DFT results

[HSE06 hybrid DFT] NaS (No. 160), keeping the NaSe lattice: mean distance to the nearest neighbour = 2.546 Å, mean distance from the S site to its first shell of neighbours = 2.142 Å
[r2SCAN meta-GGA] Al₅Cu (No. 47), keeping the AgAl₅ lattice: mean distance to the nearest neighbour = 2.776 Å, mean distance from the Cu site to its 12 nearest neighbours = 2.805 Å
[r2SCAN meta-GGA] Al₄Li₃SiSr₂ (No. 115), keeping the Sr₂Zn₃Al₄Si lattice: mean distance to the nearest neighbour = 2.735 Å, mean distance from the Li site to its first shell of neighbours = 2.606 Å
[r²SCAN+rVV10] MoSe₄Zr (No. 187), keeping the TiMoSe₄ lattice: mean distance to the nearest neighbour = 2.588 Å, mean distance from the Zr site to its 6 nearest neighbours = 2.633 Å